Formula; Symmetry; System; Method; Remark; Result
Bi2AsSe(10-11) surface; R-3m; -; r²SCAN+rVV10; -; WF 4.3 eV
Tl2ZnGeTe4; I-42m; -; HSE06; -; "calculated smallest direct band-gap energy E_g,dir 0.92 eV; density 6.93 g/cm³; ΔE vs. competing phases 4 meV atom⁻¹"
Bi2SeS2; R-3m; start: r²SCAN; G₀W₀@r²SCAN; -; "lowest direct QP gap from one-shot GW starting from r2SCAN 1.35 eV; ΔE_g (direct minus fundamental, G0W0 from r²SCAN) 0.00 eV"
defect chalcopyrite ZnGa2S4(100) surface; -; -; r²SCAN+rVV10; -; ionisation energy 6.5 eV
Ni-Cu-Al compound Ni6CuAl; P4/mmm; -; r2SCAN; -; "density 8.49 g/cm³; ΔE vs. competing phases 38 meV atom⁻¹; cohesive energy of the solid 4.58 eV per atom; N(E_F) 0.67 per eV per atom"
AgAsSe; Pnma; -; r2SCAN; -; compression modulus 48 GPa
ZnTiN2; Pna21; -; r2SCAN; -; total magnetic moment per atom 0.0 μB per atom
La4Ge2Bi(211) surface; I-42d; -; r²SCAN+rVV10; -; E_surf 1.0 J/m²
MnCo; Pm-3m; -; r2SCAN; -; "average surface energy of the equilibrium crystal shape 2.395 J/m²; flatness of the minimum-surface-energy crystal shape 1; elongation of the crystal's equilibrium form 1; sphericity of the Wulff shape 0.97; ΔE_f (5 nm particle) 0.093 eV per atom"
Bi4As3Se; Pm; (100) surface; r²SCAN+rVV10; -; E_surf 0.4 J/m²
platinum tin oxide PtSnO4; Cmmm; neutral O-site vacancy, in the oxygen-rich limit; HSE06; -; formation energy E_f 3.0 eV
Sc-Co-Sn compound Sc2CoSn6; Cmmm; -; r²SCAN+rVV10; -; "density 7.23 g/cm³; ΔE vs. competing phases 12 meV atom⁻¹; cohesive energy of the solid 4.14 eV per atom; N(E_F) 0.43 per eV per atom"
barium tantalum vanadium oxide BaTa2V2O11; R-3m; (0001)-oriented surface; the study of adsorption in HSE06 (starting from r²SCAN's structures); -; adsorption energy E_ads of OH calculated with the HSE06 hybrid functional 2.44 eV
rubidium iridium oxide Rb4IrO4; C2/m; (20-1)-oriented surface, slab: large; r2SCAN; -; "*OH adsorption energy ΔE from r2SCAN -0.21 eV; *OOH adsorption energy ΔE from r2SCAN 2.73 eV; r2SCAN adsorption energy difference (OH minus OOH) -2.95 eV"
Mn-Fe-Pb compound Mn2FePb3; Cmmm; -; r2SCAN; -; volume 22 Å³ per atom
sulvanite-type Cu3NbS4(111) surface; -; -; r2SCAN; may be polar; E_surf 0.7 J/m²